Compound & Symmetry & Method & Remark & Result \\
\hline
ScCoSn$_{2}$ & Cmcm & r2SCAN meta-GGA & - & number of electrons in occupied 3d states per Sc atom 1.9; mean energy of the filled scandium 3d states measured from the Fermi level -2.11 eV; number of electrons in occupied 3d states per Co atom 8.1; mean energy of the filled cobalt 3d states measured from the Fermi level -1.66 eV; number of electrons in occupied 5s states per Sn atom 1.4; mean energy of the filled tin 5s states measured from the Fermi level -8.14 eV \\
Sc$_{6}$ZnAs$_{2}$ & P$\bar{6}$2m & r2SCAN meta-GGA & - & zz component of the Zn electric-field-gradient tensor in its principal axis system -1.62 ×10²¹ V/m²; asymmetry parameter of the electric field gradient at Zn 0.00; unsigned quadrupole coupling constant (QCC) of Zn 4.78 MHz; highest-frequency Zn NQR line 1.43 MHz; zz component of the As electric-field-gradient tensor in its principal axis system 1.44 ×10²¹ V/m²; asymmetry parameter of the electric field gradient at As 0.00 \\
Ca4IrBi & C2/c & r2SCAN meta-GGA & - & site-resolved magnetic moment (Ir) 0.03 μB \\
Hf$_{2}$AuZn & P4/mmm & r2SCAN meta-GGA & - & hafnium 5d density of states at the Fermi energy per eV per hafnium atom 0.92; gold 5d density of states at the Fermi energy per eV per gold atom 0.13; zinc 3d density of states at the Fermi energy per eV per zinc atom 0.013 \\
AgV$_{2}$O$_{6}$ & P$\bar{1}$ & r2SCAN meta-GGA & - & electron effective mass along a direction 5° from [01$\bar{1}$] 0.92 mₑ; effective electron mass along a direction 26° from [010] 4.0 mₑ; electron mass 15° off the a-axis 15 mₑ \\
Y$_{5}$Mn$_{2}$C$_{7}$ & Cmmm & r2SCAN meta-GGA & metallic, and in good metals electrons carry most of the heat & Pugh's ratio B/G 1.60; longitudinal sound velocity 6.07 km s⁻¹; shear-wave speed c$_{s}$ 3.55 km s⁻¹; average acoustic velocity 3.94 km s⁻¹; Debye temperature (Θ$_{D}$) 484 K; κ$_{L}$,min 1.3 W/(m K) \\
MnCoP$_{2}$ & Pmc2$_{1}$ & r2SCAN meta-GGA & - & cell volume per atom 11.7 Å^3/atom \\
Ni$_{3}$OF$_{5}$ & P1 & r2SCAN+U & - & energy above the hull (EAH) 69 meV atom⁻¹; mass per unit volume 4.80 g cm⁻³ \\